Computed values

We ran HSE06 on AlBAs2(100) surface in No. 115 (t_film = 5.5 Å) and found that its calculated energy band gap is 0.0 eV.
When La2Cu8AlIn in No. 71 is calculated with PBEsol, the calculated energy band gap is 0.0 eV.
When Ti5CrRh4(110) surface in No. 123 (t_film = 4.2 Å) is calculated with r2SCAN, the calculated energy band gap is 0.0 eV.
We ran TASK on SbPS4(110) surface in No. 20 (t_film = 5.4 Å) and found that its calculated energy band gap is 3.2 eV.
We ran HSE06 on Cd3Zn2SeTe4(010) surface in No. 44 (t_film = 4.4 Å) and found that its calculated energy band gap is 2.4 eV.
When Sc2GeSe(10-10) surface in No. 166 (t_film = 4.4 Å) is calculated with PBEsol, the calculated energy band gap is 0.0 eV.
We ran HISS on SrCo2N2 in No. 140 and found that its calculated energy band gap is 0.0 eV.
When the (010) surface of HfW3C4 in C2/m (6.2 Å film) is calculated with r2SCAN, the calculated energy band gap is 0.0 eV.